First-principles data

DFT (LDA) predicts that the (010) facet of WCrB2 [Amm2] (6.1 Å film) (remark: doubtful) has a vacuum work function of 5.01 eV.
PET-OMAD-S (machine-learned potential) gives MoTaN2 [P-3m1] a stiffness matrix element C44 of 265.9 GPa.